First-principles data

With r2SCAN+rVV10, we obtain for CeBr2Cl in Cmcm a DOS effective mass m_d* of the conduction band of 37 m0, a N_c at 300 K of 5.7e+21 cm^-3, a gap to the next-higher conduction band in the same spin channel of 0.00 eV, a m*_DOS,h of 38 m0, an effective density of states at the valence band edge at 300 K of 6e+21 cm^-3 and an energy separation to the next valence band of the same spin of 0.00 eV.
With r2SCAN+rVV10, we obtain for KLiCuBr3 in C2/m a DOS effective mass m_d* of the conduction band of 0.38 m0, a N_c at 300 K of 5.9e+18 cm^-3, a gap to the next-higher conduction band of 1.62 eV, an effective mass (holes) of 13 m0, a m*_DOS,h of 11 m0 and an effective density of states at the valence band edge at 300 K of 9.6e+20 cm^-3.
With r2SCAN+rVV10, we obtain for Ba2SeS6 in P-1 a DOS effective mass m_d* of the conduction band of 2.6 m0, a N_c at 300 K of 1.1e+20 cm^-3, a gap to the next-higher conduction band of 0.04 eV, an effective mass (holes) of 2.1 m0, a m*_DOS,h of 2.7 m0 and an effective density of states at the valence band edge at 300 K of 1.1e+20 cm^-3.
With r2SCAN meta-GGA, we obtain for Ca2ScNbO6 in P21/c a DOS effective mass m_d* of the conduction band of 1.1 m0, a N_c at 300 K of 2.9e+19 cm^-3, a gap to the next-higher conduction band of 0.04 eV, an effective mass (holes) of 5.1 m0, a m*_DOS,h of 9.3 m0 and an effective density of states at the valence band edge at 300 K of 7.2e+20 cm^-3.
With r2SCAN meta-GGA, we obtain for MgB2O(OH)6 in P42/n a DOS effective mass m_d* of the conduction band of 0.54 m0, a N_c at 300 K of 9.9e+18 cm^-3, a gap to the next-higher conduction band of 1.69 eV, an effective mass (holes) of 8.3 m0, a m*_DOS,h of 7.3 m0 and an effective density of states at the valence band edge at 300 K of 5e+20 cm^-3.
With r2SCAN+rVV10, we obtain for CsLi2SbS4 in I-42m a DOS effective mass m_d* of the conduction band of 0.73 m0, a N_c at 300 K of 1.6e+19 cm^-3, a gap to the next-higher conduction band of 1.67 eV, an effective mass (holes) of 2.3 m0, a m*_DOS,h of 7.2 m0 and an effective density of states at the valence band edge at 300 K of 4.9e+20 cm^-3.
Calculations on C4H7N3O2 in P2_1/c with r2SCAN+rVV10 yield a DOS effective mass m_d* of the conduction band of 6.8 m0, a N_c at 300 K of 4.5e+20 cm^-3, a gap to the next-higher conduction band of 0.00 eV, an effective mass (holes) of 4.9 m0, a m*_DOS,h of 4.1 m0 and an effective density of states at the valence band edge at 300 K of 2.1e+20 cm^-3.
With r2SCAN+rVV10, we obtain for C10H10MnN4O10 in P2_1/c a DOS effective mass m_d* of the conduction band of 6.9 m0, a N_c at 300 K of 4.5e+20 cm^-3, a gap to the next-higher conduction band in the same spin channel of 0.00 eV, an energy separation to the opposite-spin conduction band minimum of 0.01 eV, a m*_DOS,h of 18 m0 and an effective density of states at the valence band edge at 300 K of 2e+21 cm^-3.
Calculations on Rb2PaI2Br4 in I4/mmm with r2SCAN+rVV10 yield a DOS effective mass m_d* of the conduction band of 17 m0, a N_c at 300 K of 1.8e+21 cm^-3, a gap to the next-higher conduction band in the same spin channel of 0.02 eV, a m*_DOS,h of 22 m0, an effective density of states at the valence band edge at 300 K of 2.5e+21 cm^-3 and an energy separation to the next valence band of the same spin of 1.94 eV.
With r2SCAN+rVV10, we obtain for ZrSnTe3 in Pnma a DOS effective mass m_d* of the conduction band of 2.0 m0, a N_c at 300 K of 7.4e+19 cm^-3, a gap to the next-higher conduction band of 0.00 eV, an effective mass (holes) of 0.86 m0, a m*_DOS,h of 2.2 m0 and an effective density of states at the valence band edge at 300 K of 8.1e+19 cm^-3.
With r2SCAN+rVV10, we obtain for ErCo(CN)6·4H2O in Cmcm a DOS effective mass m_d* of the conduction band of 11 m0, a N_c at 300 K of 8.8e+20 cm^-3, a gap to the next-higher conduction band of 0.00 eV, an effective mass (holes) of 4.2 m0, a m*_DOS,h of 6.7 m0 and an effective density of states at the valence band edge at 300 K of 4.3e+20 cm^-3.
With r2SCAN meta-GGA, we obtain for LiNbO3-type ZnGeO3 in R3c a DOS effective mass m_d* of the conduction band of 0.26 m0, a N_c at 300 K of 3.3e+18 cm^-3, a gap to the next-higher conduction band of 3.68 eV, an effective mass (holes) of 3.0 m0, a m*_DOS,h of 6.2 m0 and an effective density of states at the valence band edge at 300 K of 3.9e+20 cm^-3.